With rev-vdW-DF2//r2SCAN+rVV10, we obtain for the reaction O-Hf(NEtMe)3* + glycol → O-Hf(NEtMe)2(OCH2CH2OH)* + HNEtMe (co-reactant's ligand exchange; following O-H* + Hf(NEtMe)4 → O-Hf(NEtMe)3* + HNEtMe; the grafted Hf is bonded to one O and one OH of the surface) on OH-terminated α-cristobalite SiO2(101), 4.9 single SiOH/nm² (1.63 nm² supercell) (remark: r2SCAN+rVV10 missed its lab check on barriers) a barrier height referenced to the adsorbed state of 0.22 eV, an energy of the transition state above the separated reactants of -0.73 eV, a backward barrier from the adsorbed products of 1.09 eV and an overall reaction barrier, maximum energy rise from any state to a subsequent state, including product desorption of 0.91 eV.